According to ωB97M(2)//PBE0-D3(BJ), the gas-phase reaction Se(tBu)2 → SeH(tBu) + Me2C=CH2 (remark: not checked against measurements) has a reaction enthalpy at 298 K of 72.2 kJ mol⁻¹.
According to r2SCAN+rVV10, Ir(111) slab, initially bare, with I surface coverage of 11.8 atoms per square nanometre (0.76 nm² cell) (remark: a rebuilt layer, which a real surface needn't reach) has a ⟨q_Bader⟩ before modification, lifted surface Ir bonded to 6 added I of -0.07 e and an average Bader charge after modification on lifted surface Ir bonded to 6 added I of 0.14 e.
According to harmonic transition-state theory on rev-vdW-DF2, the H-transfer step from adsorbed CHCHCHCHC to the Co(0001) surface, CHCHCHCHC* → CHCHCCHC* + H* (remark: this method missed its lab check on barriers) has a log10 of the forward rate constant in s⁻¹ at 200 °C of 8.5, a log10 of the forward rate constant in s⁻¹ at 300 °C of 9.3, a log10 of the forward rate constant in s⁻¹ at 400 °C of 9.9 and a log10 kb (s⁻¹ per site, unit coverages) at 300 °C of 8.9.
According to r2SCAN+rVV10, the reaction [C5H7O2]* + Zr(NMe2)4 → NMe2* + [C5H7O2]Zr(NMe2)3* (Zr(NMe2)4 = tetrakis(dimethylamido)zirconium) at a full inhibitor layer of acetylacetone (enol) (bound by Hacac → C5H7O2* + ½ H2; 3.4 per nm²) on bare TiN(100) surface (1.78 nm² cell) (remark: not checked against measurements; from a constrained structure, not a true saddle; its electronic state is in doubt) has a surface reaction barrier starting from the adsorbed state of 3.88 eV.
According to transition-state theory on rev-vdW-DF2//r2SCAN+rVV10, the reaction [C4H10O3P]H* + HfCp(NMe2)3 → [C4H10O3P]Hf(C5H5)(NMe2)2* + HNMe2 (HfCp(NMe2)3 = (cyclopentadienyl)tris(dimethylamido)hafnium) at a full inhibitor layer of butylphosphonic acid (bound by BuPO3H2 → PC4H10O3* + ½ H2; 5.4 per nm²) on clean W(110) (1.48 nm² cell, gas at 10 Pa) (remark: not checked against measurements; from a constrained structure, not a true saddle; the final products' energy is unknown; with estimated vibrations) has a log10 of the site-normalised net rate (s⁻¹) at 150 °C, parallel reactions not considered of -75.4, a log10 of the site-normalised net rate (s⁻¹) at 250 °C, parallel reactions not considered of -62.3 and a log10 of the site-normalised net rate (s⁻¹) at 350 °C, parallel reactions not considered of -53.4.
According to HSE06 ΔSCF on r2SCAN geometries, the nearest metal to an H on metal at an O vacancy holding one H (charge +1) in amorphous InGaZnO4 of low density (5.24 g/cm³) (remark: not checked against measurements; a learned potential made the glass; without the cell's charged background, about 0.2 eV higher per unit of positive charge; some sites include a lasting rearrangement of the glass) has a mean In 3d core-level binding-energy shift over 4 In sites (relative to the In mean in the defect-free film) of 0.13 eV, a minimum In 3d core-level binding-energy shift over 4 In sites (relative to the In mean in the defect-free film) of -0.07 eV and a highest In 3d core-level shift among 4 In sites, relative to the mean In 3d binding energy of the defect-free film of 0.41 eV.
According to r2SCAN+rVV10, tetragonal (P42/nmc) ZrO2 with Ge on 6.25% of the cation sites, the dopants occupying adjacent cation planes in turn, normal to the b axis of the polar phase (stress-free, Zr30Ge2O64 cell) (remark: this method missed its lab check) has an energy relative to the polar orthorhombic Pca2_1 phase of -44.7 meV per formula unit.
According to B3LYP-D4/C-PCM with 12 explicit outer waters, the uncharged aqueous species [ReO3Cl(H2O)2] (octahedral, singlet) has a d_avg(Re–Cl) of 2.476 angstrom, a mean distance from rhenium to its oxo oxygen atoms of 1.721 angstrom, a Re–water bond distance (avg.) of 2.220 angstrom, a number of hydrogen bonds accepted from the solute by outer-shell water molecules of 4 and a number of solute–outer water hydrogen bonds with the solute as acceptor of 3.
At the r2SCAN + Landauer transport level, F solute at the bcc Mo Σ3 (110) twist boundary (interstitial, 4.75 solute atoms per nm²) (remark: this method missed its lab check on pure metals' clean boundaries; may not be converged) shows a solute-induced increase in specific grain boundary resistance of 0.548 fΩ m², a specific resistance of 1.31 fΩ m², a mean electron reflectance of 60.2 % and an area-normalized Landauer conductance of 0.4605 ×10¹⁵ S/m².
At the DD-PBE0 level, N_O in amorphous In-Ga-Zn-O (In:Ga:Zn = 2:1:2) (at an O site originally bonded to Zn at 1.96 Å, In at 2.10 Å, In at 2.18 Å, In at 2.33 Å, Fermi level at the conduction band minimum, against ½N2 and ½O2) (remark: a learned potential made the glass; not checked against measurements, and a related check on crystals missed; one site in one model; may include the glass's own relaxation) shows an E_form, charge state -1 of 3.89 eV.
According to RPBE, off-center S_Mo in MoSi2 (moly disilicide) [#139] (remark: not checked against measurements) has a relative formation energy of S (most stable site = 0) under extreme Mo-rich conditions, at which a native defect forms at no energy cost of 6.98 eV, a relative formation energy of S (most stable site = 0) under extreme Si-rich conditions, at which a native defect forms at no energy cost of 0.00 eV and a relative formation energy of S (most stable site = 0) at chemical potentials midway between the two limits of 2.96 eV.
According to transition-state theory on r2SCAN+rVV10, a single hydrogen atom on a pristine suspended graphene membrane (remark: not checked against measurements; the atom probably desorbs more easily than it passes; rough, by a factor of ten or more; no tunnelling) has a lg(k_cross/s⁻¹) for the barrier through the sheet (from the landing site, 25 °C) of -56.5, a log10 of the prefactor for crossing the barrier through the sheet in s⁻¹ (from where it lands, 25 °C) of 14.8, a lg(k_cross/s⁻¹) for the barrier through the sheet (from the landing site, 400 °C) of -17.6 and a log10 of the prefactor for crossing the barrier through the sheet in s⁻¹ (from where it lands, 400 °C) of 14.0.
According to PBE0-D3(BJ)//ωB97X-D3(BJ), the gas-phase dissociation AlH(NH2) → AlH + NH2 (remark: not checked against measurements) has a bond strength (BDE, 0 K) of 3.12 eV.
At the r2SCAN+rVV10 level, the reaction O-H* + MoCl5 → O-MoCl4* + HCl (first ligand exchange) on hydroxylated α-cristobalite SiO2(101) with 4.9 single silanols per nm² (1.63 nm² cell) (remark: not checked against measurements) shows an E_ads of the unreacted molecule (negative = bound) of -0.96 eV, an energy of reaction between isolated reactants and isolated products of -0.53 eV, a pre-desorption reaction energy, from separated reactants to adsorbed products of -1.00 eV and a desorption energy of the volatile product of 0.48 eV.
At the harmonic transition-state theory on r2SCAN+rVV10//rev-vdW-DF2 level, bromine transfer from adsorbed Ta(NH2)Br3 to the N-terminated ε-TaN(10-11) surface to form adsorbed Ta(NH2)Br2 (remark: the same calculation in rev-vdW-DF2 missed its lab check on barriers; no saddle, as the path falls straight to the products) shows a log10 of the forward rate constant in s⁻¹ at 200 °C of 12.8, a log10 of the forward rate constant in s⁻¹ at 300 °C of 12.7, a log10 of the forward rate constant in s⁻¹ at 400 °C of 12.7 and a log10 kb (s⁻¹ per site, unit coverages) at 300 °C of 6.3.
At the PBE0-D3(BJ)/SMD//B3LYP-D4 level, HF + Si(OH)(OSiH3)(NHSiH3)2 → SiH3(OH) + SiF(OH)(NHSiH3)2 (in water) (undissociated molecules at 1 mol/L in pure water, no explicit solvent) (remark: checked against only a few measurements; the continuum hydrates HF too weakly) shows a change in Gibbs energy on reaction at 25 °C of -27.5 kJ mol⁻¹.
At the LDA on rescaled PBEsol geometries level, a (701) slab of Al (aluminium) [#225] (unreconstructed, vicinal to (100)) (remark: not checked against measurements) shows a vacuum work function of 4.37 eV. In experiments on Al (Fm-3m), the work function is 4.28 eV (clean metal electrode).
According to ωB97M(2)//PBE0-D3(BJ), the gas-phase reaction Mo(OEt)6 + NH3 → Mo(NH2)(OEt)5 + EtOH (remark: not checked against measurements) has a reaction enthalpy at 298 K of 51.6 kJ mol⁻¹.
At the transition-state theory on RPBE with PBEsol's prefactor level, an isolated Mo adatom on Ta(110) with 25% Ni in the top layer (remark: not checked against measurements; the added element's arrangement is assumed) shows a jump rate per path along the easiest diffusion direction at 25 °C of 3e-12 s⁻¹, a jump rate per path along the easiest diffusion direction at 100 °C of 2.1e-07 s⁻¹, a jump rate per path along the easiest diffusion direction at 250 °C of 0.073 s⁻¹ and a jump rate per path along the easiest diffusion direction at 400 °C of 86 s⁻¹.
According to r²SCAN, an additional gallium atom in an amorphous SiBCN matrix containing 8% hydrogen (charge 0, mean over cells' lowest sites) (remark: the glass is a bond-switching model; the guest binds to a flaw of the glass in some cells) has an atoms-in-molecules (AIM) charge on Ga of 1.03 e and a net spin moment of 1 μB.
According to HSE06 ΔSCF on r2SCAN geometries, an O atom (of a hydroxyl; neighbours In at 2.13 Å (which has 5 O), Zn at 2.16 Å (4 O), In at 2.22 Å (5 O); H at 0.976 Å; 0.98 Å from the defect) at interstitial H (charge +1; as a hydroxyl; nearest metals In at 2.6 Å, In at 2.7 Å, Zn at 2.9 Å, In at 3.2 Å and In at 3.3 Å) in amorphous phase of In-Ga-Zn-O with 4:2:3 cation stoichiometry (remark: a learned potential made the glass; without the cell's charged background, about 0.2 eV higher per unit of positive charge) has a ΔBE(O 1s) relative to the O mean in the defect-free film of 1.90 eV.
According to ωB97X-D3(BJ), gaseous In(allyl)⁺ (doublet, cation of: (allyl)indium) has a ZPVE of 1.849 eV.
At the ωB97M-V//ωB97X-D3(BJ) level, the gas-phase dissociation NiPr⁺ (rearranged) → iPr + N⁺ (parent molecule: isopropylnitrene) (remark: not checked against measurements) shows a reaction energy for dissociation at 0 K of 11.28 eV.
At the transition-state theory on HSE06-D3(BJ)//r2SCAN+rVV10 level, the reaction [C2H5O]* + MoOCl4 → Cl* + [C2H5O]MoOCl3 at a full inhibitor layer of ethanol (bound by EtOH + OH* → C2H5O* + H2O; 5.4 per nm²) on OH-terminated amorphous Al2O3 (7.2 OH nm⁻²) (1.11 nm² cell, gas at 10 Pa) (remark: not checked against measurements; from a constrained structure, not a true saddle; one patch of a glass that a learned potential made; the slab has a lower form; with estimated vibrations) shows a log10 of the site-normalised net rate (s⁻¹) at 250 °C, parallel reactions not considered of 1.1, a log10 of the site-normalised net rate (s⁻¹) at 400 °C, parallel reactions not considered of 0.8 and a log10 of the site-normalised net rate (s⁻¹) at 550 °C, parallel reactions not considered of 0.7.
At the harmonic transition-state theory on RPBE//rev-vdW-DF2 level, Al(N(CH3)2)2(Me-amd)* → Al(N(CH3)2)2* + Me-amd* on the Al/Co-terminated CoAl(110) surface (Me-amd: N,N'-dimethylacetamidinate) (remark: the program warned about an electronic state; the reactant is unbound in this method, so this means little) shows a log10 of the forward rate constant in s⁻¹ at 200 °C of 9.0, a log10 of the forward rate constant in s⁻¹ at 300 °C of 9.6 and a log10 of the forward rate constant in s⁻¹ at 400 °C of 10.1.
According to ωB97M-V//ωB97X-D3(BJ), the prereaction complex for the ligand exchange ScCl3(g) + Al(CH3)3(g) → Sc(CH3)Cl2(g) + Al(CH3)2Cl(g) (singlet) (remark: not checked against measurements) has a relative enthalpy ΔH at 298 K (isolated reactants taken as zero) of -79.0 kJ mol⁻¹.
At the HSE06 level, a Si dangling bond (backed by two Ge and one Si) with As in place of the Si near the interface of HfO2/SiO2 on Si0.75Ge0.25(001) strained to Si (0.6 Å into the Si0.75Ge0.25 from interface 4, the lower (001) face of Si0.75Ge0.25 against SiO2) (remark: one site in one model; shallow levels aren't counted) shows a charge state stable throughout the band gap of Si0.75Ge0.25 of 0.00 e.
At the r2SCAN+rVV10 on r2SCAN geometries level, an interstitial Li atom in amorphous hydrogenated silicon carbonitride, a-SiCN:H, containing 39 at.% H (charge 0, mean over cells' lowest sites) (remark: not checked against measurements; the glass is a bond-switching model; charge or spin leaves the guest in some cells; the glass settled further in some cells) shows a heat of solution relative to bulk Li of 0.15 eV and a solution energy relative to a free Li atom of -1.47 eV.
According to rev-vdW-DF2, an ordered monolayer of the alcohol C12H26O (R-OH → RO* + ½ H2, R = dodecyl) on clean Ru(0001) (4.54 molecules per nm², 2 per cell) (remark: this kind of calculation missed its lab check; such changes were mostly too negative) has a coating-induced work function change of -2.06 eV.
At the HSE06 level, Re on the Zr site in m-zirconium(IV) oxide (net spin 0 μB at charge -3 and 1 μB at charge -4, in a metastable form at charge -3) (remark: one charge is never the lowest (negative U); a lower electronic state was found; such energies were too low in their lab check) shows a classical (Franck-Condon) emission energy for radiative electron capture at charge -3 of 0.15 eV and a vertical defect-to-conduction-band transition energy, initial charge -4 of 2.09 eV.
According to r²SCAN, a Zn atom (bonded to 5 O; to 4 O without the defect; 2.40 Å from the defect) at interstitial H (charge -1; as a hydroxyl; nearest metals Zn at 2.3 Å, Zn at 2.4 Å, Zn at 2.5 Å, In at 2.5 Å and Zn at 2.7 Å) in amorphous phase of In-Ga-Zn-O with 2:1:3 cation stoichiometry (remark: such values missed their lab check; a learned potential made the glass; it may ionize in a larger cell; metals trap two of the electrons, and in HSE06 such forms are almost never as stable as charge +1; includes a lasting rearrangement of the glass; the sign means little, as η is near 1) has a ⁶⁷Zn quadrupolar coupling constant C_Q of 16.6 MHz and an electric field gradient asymmetry parameter of 0.99.
At the r2SCAN+rVV10 level, an adatom of Sn on free-standing monolayer SnS (puckered) (remark: such values missed their lab check) shows a (0/1-) level relative to the valence band maximum of 1.51 eV, a (0/1-) level's depth below the conduction band minimum of 0.36 eV and a (0/-1) charge transition level relative to the vacuum level of -3.44 eV.